Calculated properties

Compound, Space group, System, Method, Result, experiment
CsRbCl, R3m, -, r2SCAN+rVV10, energy above competing phases 89 meV/atom, -
Ba2ThO4, Pbam, -, r2SCAN+rVV10, net magnetic moment 0.0 μB per atom, -
trirutile-type NiTa2O6, -, -, GGA-PBE, computed least direct gap 1.48 eV, -
CaNi2RhO6, C2, -, r²SCAN, volume 12 Å³ per atom, -
K2NiF4-type Rb2MgF4, -, -, GGA-PBE, density 3.76 g/cm³; energy above competing phases -16 meV/atom; cohesive energy 4.18 eV/atom, -
NbNiSn, P63/mmc, nonmagnetic calculation, r²SCAN, shear modulus 62 GPa; Young's modulus 165 GPa, -
As2O3, Fdd2, -, r2SCAN+D4, computed band gap 4.2 eV, As2O3 (phase not stated): band gap = 4.0 eV (approximate value)
GaCr(BO3)2, R-3, "double counting: following, kelvin: 600", "PBEsol+DMFT at 600 K, paramagnetic", gap of the paramagnet by DMFT 2.7 eV; paramagnet's largest lasting local moment along one axis by DMFT 3.0 μB; largest instantaneous local moment along one axis by DMFT 3.10 μB, -
Mn5Si3-type Zr5Si3, P63/mcm, -, GGA-PBEsol, computed band gap 0.0 eV, "band gap = 0 eV (a metal, no gap)"
Rb2LiFe2S4, C2/m, -, r²SCAN, largest atomic moment 3.40 μB; magnetisation 0.00 T; lead of parallel spins over the best other order -170 meV per magnetic atom, -
BaRe2Ir4P2, P4/mmm, -, r²SCAN, largest atomic moment 0.29 μB; magnetisation 0.02 T; size of the spin polarisation at Fermi level 9 %; lead of parallel spins over the best other order 1.4 meV per magnetic atom, -
La2CoMnO6, R-3, -, r2SCAN+U, density 6.86 g/cm³; energy above competing phases -34 meV/atom, -